Simulation summary

* slab model of the monoclinic ZrO2 (111) surface (P21/c, free-standing, 5 cation layers), without adsorbed species: r²SCAN+rVV10 (remark: this method missed its lab check) relative change in interlayer spacing from the bulk value for cation layers 1 and 2 (layer 1 at the surface, mean of the two faces) -0.2 %, relative change in interlayer spacing from the bulk value for cation layers 2 and 3 (layer 1 at the surface, mean of the two faces) 0.3 %
* a free-standing (-111) film of 5 cation layers cut from monoclinic (P21/c) Hf0.5Zr0.5O2, Hf and Zr in alternate planes, with 6 H2O taken up on each face per 44 Å² cell: r²SCAN+rVV10 (remark: not checked against measurements; some molecules are loosely bound and turn easily; sensitive to the arrangement of H) cation interlayer relaxation Δd_1,2 vs. bulk (counted from the higher-E_vac surface) 0.0 %, cation interlayer relaxation Δd_2,3 vs. bulk (counted from the higher-E_vac surface) 0.3 %, cation interlayer relaxation Δd_3,4 vs. bulk (counted from the higher-E_vac surface) 0.2 %, cation interlayer relaxation Δd_4,5 vs. bulk (counted from the higher-E_vac surface) 0.0 %